Calculated properties

Re2CoAl3 (P4/mmm) | MACE-MPA-0 (machine-learned potential) | lowest Γ-point phonon frequency excluding acoustic modes (imaginary reported as negative) 78.73 cm⁻¹